First-principles data

r2SCAN+rVV10 gives the (110) surface of Tl4In2TeSe4 [Cmc21] a γ_surf of 0.3 J m-2.
r²SCAN gives the (11-23) surface of Mn2Co3Ge [R-3m] a γ_surf of 1.9 J m-2.
r²SCAN predicts that CaMn2Co5 [#166] has a calculated density of 6.11 g/cm³, a formation energy ΔE_cp relative to the most competing phases of 156 meV atom⁻¹, a cohesive energy of 3.98 eV per atom and a D(E_F) of 0.49 per eV per atom.
r²SCAN predicts that Ti2Pt3Ag [#47] (remark: the magnetic order is undecided) has a magnetic moment of 0.1 μ_B/atom.
r²SCAN gives YTiN [#147] (remark: the magnetic order is undecided) a maximum atomic magnetic moment μ_max of 0.21 Bohr magnetons, a saturation magnetisation μ_0M_s of 0.04 T, a modulus of the electron spin polarization P(E_F) of 18 % and an energy by which FM order is favored over the best competing order of -3 meV per magnetic atom.
r²SCAN predicts that a (101)-oriented surface of technetium dioxide [#136] has an electron work function of 4.7 eV.
r²SCAN gives Ti6NH [#163] a calculated bandgap of 0.0 eV.
r²SCAN gives CeMnFeB6 [#47] an E_f of -0.5 eV per atom.
r²SCAN predicts that Co2Pd3 [#139] has a calculated bandgap of 0.0 eV.
r²SCAN gives a (001)-oriented surface of Cr4TcMn5H10 [#123] a γ_surf of 1.9 J m-2.
r²SCAN gives Sr2MoOS3 [Immm] a maximum atomic magnetic moment μ_max of 0.87 Bohr magnetons, a saturation magnetisation μ_0M_s of 0.00 T and a modulus of the electron spin polarization P(E_F) of 0.00 %.
r2SCAN+DMFT at 600 K with a fixed double counting, paramagnetic gives FeCoIr2 [#99] (double counting: fixed, kelvin: 600) a band gap of the paramagnetic state from DMFT of 0.0 eV.
r2SCAN+rVV10 predicts that bismuth selenide [#167] has a G of 11 GPa and a modulus of elasticity of 30 GPa. When Bi2Se3 (R-3m) is measured, the Young's modulus is 110.2 GPa (Se-deficient, Bi-rich, c-axis-oriented film on InP(111), nanoindentation).
r²SCAN predicts that Hf4NbC4 [#87] has a volume of 14 Å^3/atom.
r²SCAN predicts that a (001)-oriented surface of K18VAs5S24 [#81] has a γ_surf of 0.3 J m-2.
r2SCAN+U+rVV10 gives BiCoGaO6 [#4] an E_f of -1.3 eV per atom.
HSE06 gives Al6TaV3O16 [#1] an E (HSE06) of 234 GPa, a shear modulus (HSE06) of 91 GPa and a bulk modulus B of 183 GPa.
r2SCAN+U predicts that Ni5O8 [#166] has a maximum atomic magnetic moment μ_max of 1.67 Bohr magnetons, a saturation magnetisation μ_0M_s of 0.00 T and an energy by which FM order is favored over the best competing order of -106 meV per magnetic atom.
r²SCAN predicts that Mg2Nb3W5 [#63] has a volume of 18 Å^3/atom.
r2SCAN+U gives Mn6CrO7 [#12] a calculated density of 5.35 g/cm³ and a formation energy ΔE_cp relative to the most competing phases of 73 meV atom⁻¹.
r²SCAN gives niobium dinitride [#139] a calculated density of 5.73 g/cm³, a formation energy ΔE_cp relative to the most competing phases of 196 meV atom⁻¹, a cohesive energy of 6.10 eV per atom and a D(E_F) of 0.51 per eV per atom.
r²SCAN gives Nb3CoC3 [#123] a calculated density of 7.76 g/cm³, a cohesive energy of 7.23 eV per atom and a D(E_F) of 0.288 per eV per atom.
r2SCAN+rVV10 gives PdGa2O5 [#15] an E_f of -1.5 eV per atom.
r²SCAN gives calcium metaborate [#173] a calculated density of 3.34 g/cm³, a formation energy ΔE_cp relative to the most competing phases of 35 meV atom⁻¹ and a cohesive energy of 6.56 eV per atom. In experiments on CaB2O4 (calciborite, Pccn), the density is 2.89 g/cm³ (calculated from X-ray cell).
r2SCAN+U predicts that AgNi4O5 [#12] has an E_f of -1.0 eV per atom.
r2SCAN+rVV10 predicts that SrTi2H6 [P21/c] has an E_f of -0.6 eV per atom.
r2SCAN+rVV10 predicts that Zn10Be3Te13 [R3] has a calculated bandgap of 2.3 eV.
r²SCAN predicts that TaNb3C4 [#166] has an E_f of -0.7 eV per atom.
r2SCAN+U predicts that molybdenum pentoxide [#2] has a maximum atomic magnetic moment μ_max of 1.50 Bohr magnetons, a saturation magnetisation μ_0M_s of 0.00 T and an energy by which FM order is favored over the best competing order of -9 meV per magnetic atom.
r²SCAN predicts that Ta2ON2 [#62] has a magnetic moment of 0.0 μ_B/atom.
r²SCAN gives the (310) surface of ZnMn2S3 [Cmc21] a γ_surf of 0.6 J m-2.
r²SCAN predicts that InNbO3 [#29] (NM calculation) has a calculated density of 5.65 g/cm³ and a cohesive energy of 5.80 eV per atom.